Calculated properties

Er$_2$SiI$_2$ (R$\bar{3}$m, no. 166), (0001) surface | r2SCAN+rVV10 (remark: 4f levels left out) | semilocal EA 4.45 eV | ionisation energy I at the semilocal level 4.54 eV
Hf$_3$SnC (Cmcm, no. 63) | r2SCAN+rVV10 | rigidity modulus 86 GPa | tensile modulus 216 GPa
Ta4CoBe (I422), (103) surface, no spin | DFT-r2SCAN | E$_{surf}$ 3.0 J m-2
Ti5Nb2Mo5 (C2/m) | DFT-r2SCAN | ΔE$_f$ -0.1 eV atom⁻¹
NbBe$_8$Sn$_3$Si$_4$As$_{16}$ (I$\bar{4}$, no. 82) | DFT-r2SCAN | calculated band gap 0.3 eV
Zr$_2$CoP (P2$_1$/m, no. 11), (10$\bar{1}$) surface | r2SCAN+rVV10 | electron work function 3.3 eV
KInSe2 (I-42d), (110) surface | r2SCAN+rVV10 | semilocal EA 3.56 eV | ionisation energy I at the semilocal level 5.35 eV
geikielite (MgTiO3) (R-3), Pr on Ti's site | r2SCAN, against HSE06's band edges | E$_A$ − E$_V$ 1.63 eV
SrZn$_5$ (Pnma, no. 62), (101) surface | DFT-r2SCAN (remark: on (101), C next to Sr, H to Zn) | r2SCAN energy of CH$_4$ fragments coadsorbed on neighboring sites 0.73 eV
MnNi$_4$Ga$_3$ (R$\bar{3}$m, no. 166) | DFT-r2SCAN | lowest antisite pair formation energy 0.04 eV
FeCo$_5$ (Cmmm, no. 65), (131) surface | RPBE (remark: on (131), next to Co and Fe) | dissociation barrier of adsorbed N$_2$ (RPBE) 1.60 eV | RPBE activation energy for N$_2$ dissociation from the gas phase 1.51 eV | RPBE energy of N$_2$ fragments coadsorbed on neighboring sites 0.31 eV | DFT-RPBE transition state energy for dissociative chemisorption of N$_2$ 1.512 eV
KSmO$_2$ (R$\bar{3}$m, no. 166) | DFT-HSE06 (remark: 4f levels left out) | calculated band gap 5.3 eV